formula; symmetry; functional; result
Rb2KIrCl6; P-3m1; r²SCAN+rVV10; mh* (ab plane) 4.7 m₀
Br3CeF; Pmma; r²SCAN+rVV10; "mh* along a 1.2 m₀; hole effective mass along the c axis 2.2 m₀; effective mass of holes in the b direction 6.1 m₀"